gas-phase reaction SnMe3 → SnMe2 + Me / ωB97M-V//PBE0-D3(BJ) / bond dissociation enthalpy at 298 K: 168.3 kJ/mol / Gibbs energy of reaction at 298 K and 1 bar: 125 kJ/mol / Gibbs energy of reaction at 500 K and 1 bar: 94 kJ/mol / Gibbs energy of reaction at 700 K and 1 bar: 63 kJ/mol
Zr (space group P63/mmc, no. 194), gold on a zirconium site at an I2-type (0001) stacking fault / RPBE on r²SCAN geometries (remark: not checked against measurements) / segregation energy (on the site nearest the fault plane, negative if bound): -0.080 eV / segregation energy (on the lowest site near the fault, negative if bound): -0.165 eV